Calculated properties

We ran r2SCAN on Mn segregant at the N-terminated Rh(111)/TiN(111) coincidence interface (one solute atom per 1.00 nm², matched at 16:13 surface cells, rotated by 13.9°, TiN strained by -0.4% and -0.4%) (remark: not checked against measurements; an idealized interface, with no sites tried inside the TiN; the host has moments that may be an artifact) and found that its E_seg^FS, solute from a bulk substitutional site in Rh to the TiN fracture surface (negative = binding) is -0.72 eV.